DFT results

A neutral vacant manganese site in LaMnSi (P4/nmm) (24-atom cell) was studied in DFT (PBE), where its mean density of states in a window of roughly ±0.4 eV centred on E_F equals 0.912 states/eV per atom, its degree of spin polarisation around E_F equals -30.10 %, its net spin magnetisation per cell equals 12.56 μB and its maximum local spin moment equals 2.312 μB.
Within DFT (PBEsol), TiAs (P6₃/mmc) is found to have a mean density of states in a window of roughly ±0.4 eV centred on E_F of 0.500 states/eV per atom.
Within DFT (PBEsol), ordered Pd₂Ge₀.₅Si₀.₅ (P6̄) is found to have a mean density of states in a window of roughly ±0.4 eV centred on E_F of 0.237 states/eV per atom.
Within r²SCAN+D3(BJ), bromine replacing selenium (next to 3 Ti) in ordered Hf₀.₅Ti₀.₅Se₂ (P3̄m1) (1 in 16) (remark: doubtful: the average over energy may be far from the value at the Fermi level itself, and can even change the other way) is found to have a mean density of states in a window of roughly ±0.4 eV centred on E_F of 0.230 states/eV per atom.
Within PBE+rVV10L, a neutral vacant carbon site (site 3 of 3) in Ta₄C₃ (R3m) (28-atom cell) is found to have a mean density of states in a window of roughly ±0.4 eV centred on E_F of 0.326 states/eV per atom.
Within DFT-LDA, rock-salt ZrN (Fm-3m) is found to have a mean density of states in a window of roughly ±0.4 eV centred on E_F of 0.309 states/eV per atom.
Within DFT (PBE), a substitutional tungsten dopant in Nb (1 in 32) is found to have a mean density of states in a window of roughly ±0.4 eV centred on E_F of 1.342 states/eV per atom.
Silver replacing copper in Ba₂LaCu₂TaO₈ (P4/mmm) (1 in 4) was studied in DFT (PBEsol), where its mean density of states in a window of roughly ±0.4 eV centred on E_F equals 0.137 states/eV per atom.
Within LDA (VWN), tungsten replacing molybdenum in A15 Mo₃Si (16.7% W) is found to have a mean density of states in a window of roughly ±0.4 eV centred on E_F of 0.474 states/eV per atom.
Niobium replacing hafnium (next to 2 C and 4 N) in Hf₃C₂N (I4/mmm) (1 in 15) was studied in DFT (PBEsol), where its mean density of states in a window of roughly ±0.4 eV centred on E_F equals 0.204 states/eV per atom.
D024 HfPd₃ was studied in DFT-LDA, where its mean density of states in a window of roughly ±0.4 eV centred on E_F equals 0.152 states/eV per atom.
Within r²SCAN+D3(BJ), 1T-NbS₂ is found to have a mean density of states in a window of roughly ±0.4 eV centred on E_F of 0.515 states/eV per atom and a highest Γ-point phonon frequency of the simulation cell of 402.3 cm^-1.
Within DFT (PBEsol), silver replacing platinum in PtNiGeSi (Pmn2₁) (1 in 8) is found to have a mean density of states in a window of roughly ±0.4 eV centred on E_F of 0.311 states/eV per atom.
Within DFT (PBE), a neutral vacant gallium site (site 2 of 5) in Ga₅AlN₄P₂ (P3m1) (36-atom cell) (remark: doubtful) is found to have a mean density of states in a window of roughly ±0.4 eV centred on E_F of 0.184 states/eV per atom.
A neutral interstitial helium atom in Nb₂WMoSe₈ (Pmm2) (24-atom cell) was studied in r²SCAN+rVV10, where its mean density of states in a window of roughly ±0.4 eV centred on E_F equals 0.409 states/eV per atom.
Aluminum replacing zinc (site 2 of 3) in Zn₅Ga (P6̄m2) (20% Al) was studied in TPSS, where its mean density of states in a window of roughly ±0.4 eV centred on E_F equals 0.306 states/eV per atom.
Ge substituting for P in Y2PCl3 (P4/mmm) (1 in 4) was studied in r2SCAN meta-GGA (remark: doubtful), where its mean density of states in a window of roughly ±0.4 eV centred on E_F equals 0.160 states/eV per atom.
Within DFT (PBEsol), Y₃BiSe₄ (Pm3̄m) is found to have a mean density of states in a window of roughly ±0.4 eV centred on E_F of 0.507 states/eV per atom.
Manganese replacing iron in C16 Zr₂Fe (12.5% Mn) was studied in r2SCAN meta-GGA, where its mean density of states in a window of roughly ±0.4 eV centred on E_F equals 1.015 states/eV per atom.
Cu₆TeS₂Se₃ (P3m1) was studied in r2SCAN meta-GGA, where its mean density of states in a window of roughly ±0.4 eV centred on E_F equals 0.334 states/eV per atom.
CuCo₂S₄ (Fd3̄m) was studied in DFT (PBEsol), where its mean density of states in a window of roughly ±0.4 eV centred on E_F equals 0.485 states/eV per atom.
ordered MoSe₀.₅Te₁.₅ (P2₁/m) was studied in vdW-DF2, where its mean density of states in a window of roughly ±0.4 eV centred on E_F equals 0.366 states/eV per atom.
Within DFT (PBE), a neutral vacant tin site in NaCl-type SnP (32-atom cell) is found to have a mean density of states in a window of roughly ±0.4 eV centred on E_F of 0.375 states/eV per atom.
Bismuth replacing germanium in PtPdGeSi (P2₁/m) (1 in 8) was studied in DFT (PBEsol), where its mean density of states in a window of roughly ±0.4 eV centred on E_F equals 0.293 states/eV per atom.
Within DFT (PBE), a neutral vacant oxygen site (next to 3 Mn) in In₂MnFeO₆ (P6̄m2) (30-atom cell) (remark: doubtful) is found to have a mean density of states in a window of roughly ±0.4 eV centred on E_F of 0.256 states/eV per atom.
A neutral interstitial boron atom in MoPt₂Si₃ (Pmc2₁) (24-atom cell) was studied in DFT (PBE), where its mean density of states in a window of roughly ±0.4 eV centred on E_F equals 0.310 states/eV per atom.
Within DFT (PBE), KCoNiIn₉ (P6̄m2) is found to have a mean density of states in a window of roughly ±0.4 eV centred on E_F of 0.378 states/eV per atom and a mixing enthalpy with respect to P6/mmm KCo₂In₉ and P6/mmm KNi₂In₉ of 1.992 meV atom⁻¹.
Within DFT (PBEsol), a neutral vacant silver site (site 2 of 8) in AuAg₂ (Cm) (36-atom cell) (remark: doubtful) is found to have a mean density of states in a window of roughly ±0.4 eV centred on E_F of 0.254 states/eV per atom.
YHfZr₂ (Pmm2) was studied in PW91, where its mean density of states in a window of roughly ±0.4 eV centred on E_F equals 1.097 states/eV per atom.
Within DFT (PBEsol), a neutral vacant silicon site (site 2 of 2) in TiNiSi₂ (P4/mmm) (32-atom cell) is found to have a mean density of states in a window of roughly ±0.4 eV centred on E_F of 0.538 states/eV per atom.
N substituting for C (site 2 of 3) in Hf2Ta3C5 (R-3m) (20% N) was studied in DFT (PBE), where its mean density of states in a window of roughly ±0.4 eV centred on E_F equals 0.272 states/eV per atom.
Gold replacing copper in Cu₂Al₃ (P3̄m1) (1 in 12) was studied in rVV10, where its mean density of states in a window of roughly ±0.4 eV centred on E_F equals 0.276 states/eV per atom.